Compound; Symmetry; System; Theory; Electron affinity [eV]
Br6 Cd1 V2; -; two-dimensional (2D) nanosheet; r²SCAN; 3.2
Ca4MgTe5; R-3m; (11-20) surface, 8.8 Å film; HSEsol; 2.5
rubidium hexafluorobismuthate (11-20) surface; R-3; 3.9 Å thick film; r²SCAN; 5.8
Ag2S3; Fdd2; (100) surface, 12.0 Å film; r²SCAN; 4.3